DFT results

formula, space group, case, method, remark, result
"In-Ga-Zn oxide (amorphous, 1:3:2 metal atomic ratio)", -, "O atom (bonded to 1 In and 2 Ga; 2.75 Å from the defect) at an O vacancy holding two H (charge 0; as two H on metals; the missing O was bonded to 2 Ga and 1 Zn; nearest metals Ga at 1.7 Å, Zn at 2.0 Å, Ga at 2.0 Å, Ga at 3.1 Å and In at 3.4 Å)", r2SCAN, not checked against measurements; a learned potential made the glass; with the core hole its sign may differ, "ΔEB(O 1s, initial state) with respect to the pristine-film O average -0.10 eV; defect-induced initial-state shift in the O 1s binding energy of the same atom -0.02 eV"
bare (0001)-oriented ruthenium surface, -, "surface Ru atom (bonded to 9 Ru, and to O of the adsorbate; level with the adsorbate-free surface's top heavy atom) beside intact adsorbed iPrOH, adsorbate coverage of 0.99 per nm²", RPBE ΔSCF on r2SCAN+rVV10 geometries, -, "binding energy of the Ru 3d5/2 photoemission line (zero at the Fermi level, calibrated using one measured line) 279.82 eV; Ru 3d5/2 CLS relative to the substrate component -0.17 eV"
two-atom system of uncharged Li and Tc in free space, -, "b = 0 trajectory on the lowest electronic state found, as a function of relative translational energy", scalar-relativistic r2SCAN, not checked against measurements, internuclear separation at closest approach for E = 300 eV 0.4995 Å; internuclear separation at closest approach for E = 1000 eV 0.3183 Å; internuclear separation at closest approach for E = 3000 eV 0.1842 Å
a-InGaZnO₄ (cooling rate 3 K/ps), -, "Ga atom (with a share of the trapped electrons; neighbours O at 1.85, 1.86 and 1.95 Å; nearest metal In at 2.62 Å; 1.54 Å from the defect) at an O vacancy (charge 0; the missing O was bonded to 2 In and 1 Ga; nearest metals Ga at 1.5 Å, In at 1.8 Å, In at 2.4 Å, Zn at 3.2 Å and Zn at 3.2 Å)", r2SCAN ΔSCF, not checked against measurements; a learned potential made the glass, gallium 2p core-level binding energy minus its mean value in the film without defects -0.35 eV
GeO2 on Ge(001) (model 2), -, Ge atom (bonded to 4 Ge at 2.43 to 2.53 Å; 1.4 Å into the Ge from the interface) in a stack, r2SCAN ΔSCF on HSE06 geometries, atoms' shifts narrowly missed their lab check; one small model of the interface, ΔBE(Ge 2p) vs. the mean in the Ge interior 0.07 eV
antipolar orthorhombic (Pbca) ZrO2 with Ba on 3.12% of the cation sites and compensating vacancies on 1.56% of the O sites, -, "clamped to the polar phase's (001) plane at -2% biaxial strain, in its own lowest orientation, one quasi-random Zr31BaO63 cell", HSE06 on r2SCAN+rVV10 geometries, not checked against measurements, calculated band-gap energy (counting any defect levels) 5.31 eV
gas-phase reaction Zr(NMe2)3(NEt2) → Zr(NHEt)(NMe2)3 + C2H4, -, -, transition-state theory on PBE0-D3(BJ), not checked against measurements, log10[k∞(200 °C)/s⁻¹] -16.3; log10[k∞(300 °C)/s⁻¹] -11.1; log10[k∞(400 °C)/s⁻¹] -7.5
baddeleyite-type HfO₂, -, "Hf-site Pb (Pb_{Hf}), ground-state configuration in each charge state", r2SCAN, not checked against measurements, "relaxation volume in charge state -2 with the Fermi level at the valence band maximum 17.4 Å^3; relaxation volume of the defect with charge -2, electron chemical potential at the CBM 15.7 Å^3; rate of change of the formation energy with equibiaxial tensile strain in (001), charge -2, Fermi level at the top of the valence band -339 meV/%; strain coefficient of the formation energy for uniaxial stress along [100], tension positive, charge state q = -2, EF = VBM -172 meV/%"
elementary step SiF₂* + * → SiF* + F* on Mo₅Si₃(110) with Si termination, -, -, harmonic transition-state theory on r2SCAN+rVV10//rev-vdW-DF2, the same calculation in rev-vdW-DF2 missed its lab check on barriers, "200 °C forward rate constant, log10(k/s⁻¹) 1.4; 300 °C forward rate constant, log10(k/s⁻¹) 3.2; 400 °C forward rate constant, log10(k/s⁻¹) 4.6; 300 °C reverse rate constant per site at unit coverages, log10(k/s⁻¹) 7.7; log10 of the reaction probability per incident gas molecule at 300 °C 0.0"
splitting of surface-bound SiO into adsorbed oxygen and silicon atoms on Al/Ni-terminated NiAl(110), -, -, optB88-vdW//rev-vdW-DF2, the same calculation in rev-vdW-DF2 missed its lab check, activation energy from the adsorbed reactant 0.51 eV; ETS relative to the gas-phase reactant -1.68 eV
reaction Al(CH3CH(CH2)CH3)3Cl* + CoCl* → Al(CH3CH(CH2)CH3)2Cl* + Co(CH3CH(CH2)CH3)Cl* on Al/Co-terminated CoAl(110), -, -, r2SCAN+rVV10//rev-vdW-DF2, this method puts whole depositions too far uphill; the energy of spin polarization is rev-vdW-DF2's; the program warned about an electronic state; the slab's lower magnetic state isn't used, reaction energy with each species adsorbed separately -1.00 eV
gas-phase reaction H2O + cyclo[NHSiH2NHSiH2] → NH2SiH2NHSiH2OH, -, second reactant: a molecular model of a silazane ring of two Si; surface modeled: silicon nitride, ωB97M-V//ωB97X-D3(BJ), -, Eckart tunneling coefficient of the highest-lying transition state at 100 °C 1.2; Eckart tunneling coefficient of the highest-lying transition state at 200 °C 1.1; Eckart tunneling coefficient of the highest-lying transition state at 300 °C 1.1; Eckart tunneling coefficient of the highest-lying transition state at 400 °C 1
SnCl⁻ formation by electron attachment to gas-phase SnOCl with loss of a neutral oxygen atom, -, -, ωB97M-V//ωB97X-D3(BJ), not checked against measurements, thermochemical threshold at 0 K 2.07 eV
self-trapped holes (a peroxide at charge +2) in amorphous In-Zn oxide (In:Zn = 1:2), -, "on atoms within a few Å of an O site at the top of the valence band, originally bonded to Zn at 1.92 Å, Zn at 1.94 Å, In at 2.09 Å, Zn at 2.10 Å", DD-PBE0, "a learned potential made the glass; not checked against measurements, and a related check on crystals missed; one site in one model", (0/2+) CTL below the CBM 1.74 eV; (0/2+) CTL above the VBM 0.96 eV
alpha-Al₂O₃, -, "H interstitial (Hᵢ), total magnetic moment 1 μB for q = 0 and 0 μB for q = -1", DD-r2SCAN, one charge is never the lowest (negative U); such values missed their lab check, emission FWHM at 0 K for electron capture in charge state 0 0.89 eV; 0 K emission peak width (FWHM) for capture of a VBM hole by the -1 charge state 0.93 eV
Ag, Fm-3m, "cleavage through a sheet of Cu on Ag sites in the (111) plane, 3.42 Cu per nm² or 1 per 4 primitive cells of the plane, neutral cell, cut between atomic planes 2.37 Å apart", r2SCAN, this method missed its lab check, segregation energy per Cu atom from the bulk to the relaxed fracture surface (negative for an embrittler) 0.15 eV; relative change in relaxed W_sep vs. the pure crystal 4.4 %